Calculated properties

transition-state theory on optB88-vdW//r2SCAN+rVV10 gives tetrakis(dimethylamido)hafnium adsorbed on a full inhibitor layer of trichloro(propyl)silane (bound by Si(nPr)Cl3 → SiC3H7* + 3 Cl*; 1.3 per nm²) on W (110), bare (supercell area 1.48 nm², p_gas = 10 Pa) (remark: not checked against measurements; the inhibitors move aside, over an unknown barrier; with estimated vibrations) a log10 θeq of the intact molecule at 250 °C, neglecting reactions of -4.9.
transition-state theory on optB88-vdW//r2SCAN+rVV10 predicts that triethylaluminium adsorbed on a full inhibitor layer of (dimethylamino)trimethylsilane (bound by SiMe3(NMe2) → SiC5H14N* + ½ H2; 1.9 per nm²), less one molecule per cell, on Ru (0001), bare (supercell area 1.57 nm², p_gas = 10 Pa) (remark: not checked against measurements; with estimated vibrations) has a log10 θeq of the intact molecule at 250 °C, neglecting reactions of 0.0.
transition-state theory on HSE06-D3(BJ)//r2SCAN+rVV10 predicts that (benzene)(1,3-cyclohexadiene)ruthenium adsorbed on amorphous WO3 surface bearing 4.1 OH groups per square nanometer, a model of the native oxide on W metal (supercell area 1.46 nm², p_gas = 10 Pa) (remark: not checked against measurements; one patch of a glass that a learned potential made) has a log10 θeq of the intact molecule at 250 °C, neglecting reactions of -6.4.
transition-state theory on r2SCAN+rVV10 predicts that tricarbonyl(2,3-dimethylbutadiene)ruthenium adsorbed on a full inhibitor layer of aniline (bound by aniline → C6H6N* + ½ H2; 4.5 per nm²) on clean TiN(100) (supercell area 1.78 nm², p_gas = 10 Pa) (remark: not checked against measurements; its electronic state is in doubt; with estimated vibrations) has a log10 θeq of the intact molecule at 250 °C, neglecting reactions of -11.1.
transition-state theory on rev-vdW-DF2//r2SCAN+rVV10 predicts that H2 adsorbed on methylated amorphous SiO2 (a model of SiOCH), with 2.8 Si-CH3 and 1.4 OH per nm², carrying the product of O-H* + Ru(C6H6)(chd) → O-Ru(C6H6)(chd·H)* (supercell area 1.45 nm², p_gas = 10 Pa) (remark: not checked against measurements; one patch of a glass that a learned potential made; the slab may have a lower form) has a log10 θeq of the intact molecule at 250 °C, neglecting reactions of -7.8.
transition-state theory on rev-vdW-DF2//r2SCAN+rVV10 gives tetrakis(dimethylamido)hafnium adsorbed on a full inhibitor layer of butyltrihydroxysilane (bound by Si(nBu)(OH)3 + NH2* → SiC4H11O3* + NH3; 3.4 per nm²) on amorphous Si3N4 with 4.3 NH2 and 4.3 NH per nm² (1.16 nm² cell, gas at 10 Pa) (remark: not checked against measurements; one patch of a glass that a learned potential made; the slab has a lower form; with estimated vibrations) a log10 θeq of the intact molecule at 250 °C, neglecting reactions of -9.7.
transition-state theory on HSE06-D3(BJ)//r2SCAN+rVV10 predicts that H2O adsorbed on a full inhibitor layer of butylphosphonic acid (bound by BuPO3H2 + OH* → PC4H10O3* + H2O; 5.6 per nm²) on Cu2O(100) slab with 5.6 bridge-bonded OH per nm² (native Cu oxide model) (supercell area 1.43 nm², p_gas = 10 Pa) (remark: r2SCAN+rVV10 missed its lab check on layers' densities and losses) has a log10 θeq of the intact molecule at 250 °C, neglecting reactions of -8.6.
transition-state theory on rev-vdW-DF2//r2SCAN+rVV10 gives tetrakis(tert-butoxo)hafnium adsorbed on a full inhibitor layer of acetylacetone (enol) (bound by Hacac + OH* → C5H7O2* + H2O; 3.3 per nm²), less one molecule per cell, on amorphous HfO2 with 6.7 OH per nm² (1.19 nm² cell, gas at 10 Pa) (remark: not checked against measurements; crowded by its periodic images; one patch of a glass that a learned potential made; with estimated vibrations) a log10 θeq of the intact molecule at 250 °C, neglecting reactions of -10.6.
transition-state theory on rev-vdW-DF2//r2SCAN+rVV10 predicts that dicarbonyl(methylcyclopentadienyl)(nitrosyl)molybdenum adsorbed on a full inhibitor layer of acetylacetone (enol) (bound by Hacac + OH* → C5H7O2* + H2O; 3.6 per nm²), less one molecule per cell, on a-Al2O3 with an OH site density of 7.2 sites/nm² (supercell area 1.11 nm², p_gas = 10 Pa) (remark: not checked against measurements; one patch of a glass that a learned potential made; the slab has a lower form; with estimated vibrations) has a log10 θeq of the intact molecule at 250 °C, neglecting reactions of -9.2.
transition-state theory on HSE06-D3(BJ)//r2SCAN+rVV10 gives MoO2Cl2 adsorbed on a full inhibitor layer of butanethiol (bound by BuSH + OH* → C4H9S* + H2O; 3.0 per nm²) on hydroxylated monoclinic ZrO2 (-111) surface with a bridging OH density of 4.5 nm⁻² (supercell area 1.33 nm², p_gas = 10 Pa) (remark: not checked against measurements; with estimated vibrations) a log10 θeq of the intact molecule at 400 °C, neglecting reactions of 0.0.
transition-state theory on optB88-vdW//r2SCAN+rVV10 gives tetrakis(dimethylamido)hafnium adsorbed on a full inhibitor layer of methanethiol (bound by MeSH → CH3S* + ½ H2; 6.1 per nm²), less one molecule per cell, on bare Cu(111) (1.48 nm² cell, gas at 10 Pa) (remark: not checked against measurements; the inhibitors move aside, over an unknown barrier; with estimated vibrations) a log10 θeq of the intact molecule at 250 °C, neglecting reactions of -13.2.
transition-state theory on rev-vdW-DF2//r2SCAN+rVV10 gives trimethylgallium adsorbed on a full inhibitor layer of aniline (bound by aniline → C6H6N* + ½ H2; 2.6 per nm²) on Mo (110), bare (supercell area 1.54 nm², p_gas = 10 Pa) (remark: not checked against measurements; with estimated vibrations) a log10 θeq of the intact molecule at 250 °C, neglecting reactions of -7.1.
transition-state theory on r2SCAN+rVV10 predicts that tricarbonyl(trimethylenemethane)ruthenium adsorbed on a full inhibitor layer of aniline (bound by aniline → C6H6N* + H*; 4.5 per nm²) on bare C54-TiSi2(001) (1.57 nm² cell, gas at 10 Pa) (remark: not checked against measurements; the slab has a lower form; with estimated vibrations) has a log10 θeq of the intact molecule at 250 °C, neglecting reactions of -10.4.
transition-state theory on HSE06-D3(BJ)//r2SCAN+rVV10 predicts that Si2H6 adsorbed on H/Si(100)-(2×1) at one H per dimer atom (supercell area 1.18 nm², p_gas = 10 Pa) (remark: not checked against measurements) has a log10 θeq of the intact molecule at 250 °C, neglecting reactions of -7.0.